We ran TASK on AsRbZn (space group P6_3/mmc, #194) and found that its average electron effective mass is 0.10 m_e. When Au3Pd7 (space group C2/m, #12) is calculated with PET-OMAD-S (machine-learned potential), the average volume per atom is 15.2 Å³ per atom. When Au2IrLa4Rh3 (space group Cm, #8) (uniaxial [100] strain of +2.25%, laterally clamped) is calculated with PBEsol, the average DOS within approximately ±0.2 eV of the Fermi level is 0.677 states/eV per atom, the strain energy per atom is 4.257 meV atom⁻¹ and the uniaxial normal stress (compression negative) is 2.427 GPa. When Ba3CoCu2La6 (space group P-31c, #163) is calculated with r²SCAN, the average DOS within approximately ±0.4 eV of the Fermi level is 1.492 states/eV per atom and the relative energy vs. the P-31m ordering with 67% heteroatomic pairs is -3.537 meV atom⁻¹. We ran SevenNet-l3i5+D3(BJ) (machine-learned potential) on HfSe10Sn4 (space group P-3m1, #164) ((0001) plane strained biaxially by +0.75%) and found that its strain energy per atom is 0.926 meV atom⁻¹ and its direction-averaged in-plane stress σip (positive for tension) is 0.749 GPa. When AgAu3Sn3 (space group Cm, #8) ((100) plane strained biaxially by +1%) is calculated with LAK, the theoretical energy band gap is 0.00 eV. We ran rVV10 on TaNbO (space group P4mm) and found that its E_form is -1.15 eV/atom. When Al2S4Sr (space group I422, #97) is calculated with PBEsol, the Voigt–Reuss–Hill shear modulus is 25.00 GPa, the polycrystalline Young's modulus (Hill) is 62.05 GPa, the stiffness matrix element C11 is 61.60 GPa, the stiffness matrix element C12 is 22.22 GPa and the stiffness matrix element C13 is 20.07 GPa.